First-principles data

Task: estimate the ωB97M-V/C-PCM//B3LYP-D4 result for the aqueous cleavage of the Si-N bond of Si(NHSiH3)2F-NHSiH3 (a cluster model of silicon nitride) by H3PO4 with H3O⁺ (3 further explicit waters, etchant at 1 mol/L, its parts already together, associative path) (remark: this method missed its lab check; the change with temperature is unreliable; ωB97M-V's Si-N barriers are far below those from measured etch rates).
Answer: log10 of the pseudo-first-order Eyring rate constant per bond in s⁻¹ at 80 °C and 1 mol/L preassociated etchant 7.5 and log10 of the pseudo-first-order Eyring rate constant per bond in s⁻¹ at 160 °C and 1 mol/L preassociated etchant 6.8

Q: What does r2SCAN+rVV10 give for the reaction Si-O + NH3 → Si-NH2 + H-O of one molecule with one Si-O bond in methyl-terminated OSG (SiCOH) with Me/Si ≈ 0.67 (Si₂₇C₁₈O₄₅H₅₄ cell) (at one 1.63 Å bond picked for a low product, with the attacked Si bonded to 3 O and 1 C, and the leaving O to 2 Si at an angle of 138° to the bond, with the molecule beside it, before it reacts) (remark: the glass is a bond-switching model)?
A: The d(Si–O) between the attacked and leaving atoms is 1.70 Å, the Si–N_mol distance at the attacked Si is 2.13 Å, the distance between the N of the molecule and the transferred H is 1.02 Å and the distance d(O–H) between the leaving and transferred atoms is 2.55 Å.

Task: estimate the ωB97M-V/SMD//B3LYP-D4 result for the first transition state in the aqueous cleavage of the Ge-O bond of Ge(OH)3-OSiH3 (a cluster model of SiGe's oxide) by HF2⁻ (3 further explicit waters, etchant at 1 mol/L, associative path; at this point: Ge-F forms).
Answer: Wiberg index of the scissile Ge–O bond to the leaving group 0.66, intrinsic atomic orbital (IAO) charge on the Ge center 1.75 e, net atomic charge of the leaving O from IAO population analysis -0.97 e and Wiberg bond index (WBI) for the incipient Ge–F bond 0.14

Q: What does PBE0-D3(BJ) give for the gas-phase reaction GeCl4 + H2O → GeCl3(OH) + HCl?
A: The absolute wavenumber of the transition state's imaginary normal mode is 427 1/cm, the O···H separation in the TS structure for the bond undergoing scission is 1.135 Å, the Ge···Cl separation in the TS structure for the bond undergoing scission is 2.706 Å, the forming Cl-H bond length in the transition state is 1.614 Å and the forming Ge-O bond length in the transition state is 1.879 Å.

Task: estimate the scalar-relativistic PBE0 result for an isolated pair of neutral Si and Sc atoms (lowest electronic state found, relative to the separate atoms) (remark: not checked against measurements).
Answer: interaction energy at a separation of 0.15 Å 10317.8 eV, interaction energy at a separation of 0.2 Å 5909.0 eV, interaction energy at a separation of 0.25 Å 3735.2 eV, interaction energy at a separation of 0.3 Å 2563.8 eV, interaction energy at a separation of 0.35 Å 1791.0 eV and interaction energy at a separation of 0.4 Å 1258.5 eV

Q: What does r2SCAN ΔSCF on HSE06 geometries give for the mean line of the regular Si atoms inside the amorphous Si3N4 in a stack of SiO2 on Si3N4 (remark: one small model of the interface)?
A: The Si 2p photoelectron binding energy Eb (from the a-Si₃N₄ valence-band top, scale anchored to one experimental line) is 100.98 eV.

Q: What does PBEsol give for the (433) twin boundary in C11b MoSi2 (remark: not checked against measurements)?
A: The work of separation is 3.46 J m-2.

Task: estimate the LDA result for SrTiO₃ (perovskite, 8 f.u. cell, 4 Ba in place of Sr) (one quasi-random cell, (001) film at +1% biaxial strain, space group Ama2, pseudocubic axes a ≤ b) (remark: not checked against measurements; for one orientation of the dopants; omits the quantum motion that keeps real SrTiO3 non-polar; includes local shifts around the defects).
Answer: average a-axis polar displacement of titanium atoms 0.091 Å, site-averaged Ti polar displacement δb 0.091 Å and site-averaged Ti polar displacement δc 0.000 Å

Q: What does transition-state theory on ωB97M-V//r2SCAN+rVV10 give for the reaction N-H* + ZrCp(NMe2)3 → N-Zr(C5H5)(NMe2)2* + HNMe2 (ZrCp(NMe2)3 = (cyclopentadienyl)tris(dimethylamido)zirconium) on amorphous Si3N4 with 4.3 NH2 and 4.3 NH per nm² (1.16 nm² cell, gas at 10 Pa) (remark: r2SCAN+rVV10 missed its lab check on sticking probabilities; its edge-sharing tetrahedra may be unusually reactive; one patch of a glass that a learned potential made; the slab has a lower form)?
A: The log10(r_net / s⁻¹) per site at 150 °C, competing reactions neglected is 3.3, the log10(r_net / s⁻¹) per site at 250 °C, competing reactions neglected is 1.9, the log10(r_net / s⁻¹) per site at 350 °C, competing reactions neglected is 0.9 and the log10(r_net / s⁻¹) per site at 450 °C, competing reactions neglected is 0.2.

Q: What does RPBE//rev-vdW-DF2 give for CH₃NC(a) → CH₂NC(a) + H(a) on IrAl(110)-Al/Ir?
A: The energy barrier for the surface reaction from the adsorbed initial state is 1.46 eV.

Task: estimate the LAK + defect scattering theory result for Al on the vanadium site in vanadium disilicide (P6₂22) (remark: not checked against measurements; only the initial slope, as a whole at.% may add far less).
Answer: direction-averaged residual resistivity per atomic percent in the dilute limit 67.8 μΩ cm per at.%

Task: estimate the HSE06 on r2SCAN+rVV10 geometries result for wurtzite AlN with 8.33% In on the cation sublattice ((0001) film, biaxial strain ε = -1%, one Al₄₄In₄N₄₈ quasirandom cell, lowest-lying unconstrained +P to −P path found, 48 f.u.) (remark: not checked against measurements).
Answer: barrier height for polarization switching 93.2 meV per formula unit